Computed values

When In6SnBi2 [C2/m] is calculated with r2SCAN+rVV10, the nearest-neighbour spacing d(In–In) is 3.05 angstrom, the nearest-neighbour In–Bi distance is 3.10 angstrom and the nearest-neighbour In–Sn distance is 3.14 angstrom.
We ran DFT (r2SCAN) on La2Au4InGe3 [P-4m2] and found that its ΔHf is -0.67 eV atom⁻¹.